Computed values

transition-state theory on r2SCAN-D4//PBE0-D3(BJ) with Lindemann falloff predicts that the gas-phase reaction cyclo[C(CH3)(SiCl3)CHCHCHCH] → cyclo[C(CH2)CHCHCHCH] + SiHCl3 (remark: the same calculation in ωB97M-V missed its lab check on main-group rates) has a log10(k_uni/s⁻¹) at 300 °C, 100 Pa N2 buffer gas of -15.7.
rev-vdW-DF2 predicts that pentaniobium trisilicide (Nb5Si3) in I4/mcm has a maximum phonon frequency without LO-TO splitting of 462 cm⁻¹, an E_ZPE of 0.046 eV per atom and a vibrational entropy S_vib(298 K), per mol f.u. of 196.2 J/(mol K).
harmonic transition-state theory on rev-vdW-DF2 gives the elementary step NiCl2* + H* → NiCl* + HCl* on Ni/Si-terminated NiSi(111) (remark: this method missed its lab check on barriers; the saddle is only one stage's, and another may be higher; a lower minimum lies just before the saddle; DFT didn't follow the whole path) a log10 of the site-normalized forward rate constant in s⁻¹ at unit coverages, 200 °C of 1.5, a log10 of the site-normalized forward rate constant in s⁻¹ at unit coverages, 300 °C of 3.6 and a log10 of the site-normalized forward rate constant in s⁻¹ at unit coverages, 400 °C of 5.0.
rev-vdW-DF2 gives the elementary step *BH → *B + *H on W(110) (remark: this method missed its lab check) an activation barrier relative to the adsorbed reactant of 0.53 eV.